Computed values

- RbHfBr3 in P63/mmc: MN15-L near-Fermi-level density of states (DOS, window half-width ≈ 0.2 eV) 0.450 states/eV per atom
- SbInF$_6$ in #148, -1.5% biaxial strain parallel to (0001): hybrid DFT (HSE06) (remark: doubtful: it relaxed to a cell whose proportions differ from the given one's by over 8%) m$_e$* 0.54 m₀